amorphous Ga-Zn oxide (Ga:Zn = 2:1), O atom (bonded to 2 Ga and 1 Zn; 2.93 Å from the defect) at an O vacancy (charge 0; the missing O was bonded to 2 Ga and 1 Zn; nearest metals Ga at 1.5 Å, Ga at 1.6 Å, Zn at 2.4 Å, Zn at 3.1 Å and Ga at 3.2 Å) by r²SCAN (remark: not checked against measurements; a learned potential made the glass; with the core hole its sign may differ) => initial-state contribution to the O 1s binding energy shift from the average over O atoms in the defect-free film -0.48 eV, initial-state chemical shift of the O 1s XPS binding energy from the same atom's defect-free value -0.22 eV
amorphous indium gallium zinc oxide with an atomic ratio of In:Ga:Zn = 1:2:1, O atom (bonded to 1 In, 2 Ga and 1 Zn; 2.75 Å from the defect) at interstitial H (charge -1; as H on metal; nearest metals In at 1.7 Å, Ga at 2.5 Å, Ga at 3.1 Å, Ga at 3.1 Å and In at 3.2 Å) by r²SCAN (remark: not checked against measurements; a learned potential made the glass; usually not the lowest form at this charge; without the cell's charged background, about 0.2 eV higher per unit of positive charge; with the core hole its sign may differ) => initial-state contribution to the O 1s binding energy shift from the average over O atoms in the defect-free film 0.32 eV, initial-state chemical shift of the O 1s XPS binding energy from the same atom's defect-free value -0.48 eV
amorphous indium gallium zinc oxide with an atomic ratio of In:Ga:Zn = 5:1:6, O atom (bonded to 2 In and 1 Zn; to 3 In and 1 Zn without the defect; 2.80 Å from the defect) at an O vacancy with one H 2.4 Å away (charge -1; as H on metal; the missing O was bonded to 1 In and 2 Zn; the metals nearest to the vacant site are Zn at 1.5 Å, Zn at 1.6 Å, In at 2.4 Å, Zn at 2.8 Å and Zn at 2.9 Å) by r²SCAN (remark: not checked against measurements; a learned potential made the glass; it may ionize in a larger cell; metals trap two of the electrons, and in HSE06 such forms are almost never as stable as charge +1; without the cell's charged background, about 0.2 eV higher per unit of positive charge; with the core hole its sign may differ) => initial-state contribution to the O 1s binding energy shift from the average over O atoms in the defect-free film 0.29 eV, initial-state chemical shift of the O 1s XPS binding energy from the same atom's defect-free value 0.20 eV
In-Ga-O in the amorphous phase (In:Ga at. ratio 1:5), O atom (bonded to 1 In and 2 Ga; 3.18 Å from the defect) at an O vacancy with one H 3.0 Å away (charge -1; as H on metal; the missing O was bonded to 3 Ga; the metals nearest to the vacant site are Ga at 1.4 Å, Ga at 1.7 Å, Ga at 2.2 Å, Ga at 3.5 Å and Ga at 3.5 Å) by r²SCAN (remark: not checked against measurements; a learned potential made the glass; metals trap two of the electrons, and in HSE06 such forms are almost never as stable as charge +1; includes a lasting rearrangement of the glass; without the cell's charged background, about 0.2 eV higher per unit of positive charge; with the core hole its sign may differ) => initial-state contribution to the O 1s binding energy shift from the average over O atoms in the defect-free film -0.88 eV, initial-state chemical shift of the O 1s XPS binding energy from the same atom's defect-free value -0.26 eV
InGaZnO4 with an amorphous structure, O atom (bonded to 3 In and 1 Zn; 3.30 Å from the defect) at an O vacancy holding one H (charge -1; as H on metal; the missing O was bonded to 2 In and 1 Zn; nearest metals In at 1.8 Å, In at 1.9 Å, Zn at 2.2 Å, Ga at 2.8 Å and Ga at 3.0 Å) by r²SCAN (remark: not checked against measurements; a learned potential made the glass; the structure isn't a minimum in HSE06; it may ionize in a larger cell; metals trap two of the electrons, and in HSE06 such forms are almost never as stable as charge +1; without the cell's charged background, about 0.2 eV higher per unit of positive charge; with the core hole its sign may differ) => initial-state contribution to the O 1s binding energy shift from the average over O atoms in the defect-free film -0.29 eV, initial-state chemical shift of the O 1s XPS binding energy from the same atom's defect-free value -0.26 eV
amorphous In-Zn oxide (In:Zn = 2:1), O atom (bonded to 3 In; to 3 In and 1 Zn without the defect; 2.62 Å from the defect) at an O vacancy (charge 0; the missing O was bonded to 4 In; nearest metals In at 1.4 Å, In at 2.0 Å, In at 2.4 Å, In at 2.8 Å and Zn at 3.7 Å) by r²SCAN (remark: not checked against measurements; a learned potential made the glass; with the core hole its sign may differ) => initial-state contribution to the O 1s binding energy shift from the average over O atoms in the defect-free film 0.34 eV, initial-state chemical shift of the O 1s XPS binding energy from the same atom's defect-free value 0.34 eV
amorphous indium gallium zinc oxide with an atomic ratio of In:Ga:Zn = 1:4:1, O atom (neighbours Ga at 1.83 Å (which has 4 O), Zn at 1.95 Å (4 O), Ga at 1.96 Å (3 O); 2.96 Å from the defect) at an O vacancy with one H 2.0 Å away (charge -1; as H on metal; the missing O was bonded to 1 In and 2 Ga; the metals nearest to the vacant site are Ga at 1.5 Å, In at 1.6 Å, Ga at 2.3 Å, Ga at 3.3 Å and Zn at 3.6 Å) by r²SCAN (remark: not checked against measurements; a learned potential made the glass; metals trap two of the electrons, and in HSE06 such forms are almost never as stable as charge +1; without the cell's charged background, about 0.2 eV higher per unit of positive charge; with the core hole its sign may differ) => initial-state contribution to the O 1s binding energy shift from the average over O atoms in the defect-free film 0.41 eV, initial-state chemical shift of the O 1s XPS binding energy from the same atom's defect-free value -0.34 eV
amorphous Ga-Zn oxide (Ga:Zn = 1:1), O atom (bonded to 2 Ga and 2 Zn; 3.76 Å from the defect) at interstitial H (charge +1; as a hydroxyl; nearest metals Zn at 2.2 Å, Ga at 2.3 Å, Zn at 2.4 Å, Zn at 2.6 Å and Ga at 2.6 Å) by r²SCAN (remark: not checked against measurements; a learned potential made the glass; without the cell's charged background, about 0.2 eV higher per unit of positive charge; with the core hole its sign may differ) => initial-state contribution to the O 1s binding energy shift from the average over O atoms in the defect-free film 0.61 eV, initial-state chemical shift of the O 1s XPS binding energy from the same atom's defect-free value 0.14 eV
amorphous indium gallium zinc oxide with an atomic ratio of In:Ga:Zn = 4:1:1, O atom (bonded to 3 In and 1 Ga; to 3 In without the defect; 3.54 Å from the defect) at interstitial H (charge -1; as H on metal; nearest metals In at 1.8 Å, In at 3.1 Å, In at 3.4 Å, In at 3.5 Å and In at 3.5 Å) by r²SCAN (remark: not checked against measurements; a learned potential made the glass; usually not the lowest form at this charge; without the cell's charged background, about 0.2 eV higher per unit of positive charge; with the core hole its sign may differ) => initial-state contribution to the O 1s binding energy shift from the average over O atoms in the defect-free film -0.15 eV, initial-state chemical shift of the O 1s XPS binding energy from the same atom's defect-free value 0.04 eV
amorphous indium gallium zinc oxide with an atomic ratio of In:Ga:Zn = 1:3:6, O vacancy holding one H (charge +1) by r²SCAN (remark: not checked against measurements; a learned potential made the glass; without the cell's charged background, about 0.2 eV higher per unit of positive charge; with the core hole its sign may differ; some sites include a lasting rearrangement of the glass) => site-averaged initial-state chemical shift of the O 1s binding energy (mean for neighbouring O atoms up to 4 Å from the defect, relative to their own defect-free values, 24 defect sites) 0.10 eV, initial-state O 1s core-level shift (CLS) in binding energy, averaged over O within a 4 Å radius of the defect versus the same atoms in the pristine host, lowest among 24 defect sites -0.07 eV, initial-state O 1s core-level shift (CLS) in binding energy, averaged over O within a 4 Å radius of the defect versus the same atoms in the pristine host, highest among 24 defect sites 0.21 eV
amorphous In-Ga-Zn oxide (In:Ga:Zn = 5:1:3), O atom (bonded to 3 In and 1 Zn; 3.13 Å from the defect) at interstitial H (charge -1; as a hydroxyl; nearest metals In at 2.5 Å, In at 2.5 Å, Zn at 2.5 Å, In at 2.6 Å and In at 2.7 Å) by r²SCAN (remark: not checked against measurements; a learned potential made the glass; it may ionize in a larger cell; metals trap two of the electrons, and in HSE06 such forms are almost never as stable as charge +1; includes a lasting rearrangement of the glass; without the cell's charged background, about 0.2 eV higher per unit of positive charge; with the core hole its sign may differ) => initial-state contribution to the O 1s binding energy shift from the average over O atoms in the defect-free film 0.16 eV, initial-state chemical shift of the O 1s XPS binding energy from the same atom's defect-free value 0.12 eV
amorphous indium gallium zinc oxide with an atomic ratio of In:Ga:Zn = 2:3:1, O atom (bonded to 3 Ga; 3.74 Å from the defect) at interstitial H (charge -1; as a hydroxyl; nearest metals Ga at 2.6 Å, Ga at 2.6 Å, Ga at 2.8 Å, Ga at 3.4 Å and Zn at 3.4 Å) by r²SCAN (remark: not checked against measurements; a learned potential made the glass; it may ionize in a larger cell; metals trap two of the electrons, and in HSE06 such forms are almost never as stable as charge +1; without the cell's charged background, about 0.2 eV higher per unit of positive charge; with the core hole its sign may differ) => initial-state contribution to the O 1s binding energy shift from the average over O atoms in the defect-free film 0.35 eV, initial-state chemical shift of the O 1s XPS binding energy from the same atom's defect-free value -0.12 eV